DFT results

LuAgSn, film, in (10-10) orientation,, ca. 8 Å thick, outermost silver exchanged for copper / GGA-PBEsol / DOS within ~0.2 eV of E_F: 0.593 states/eV per atom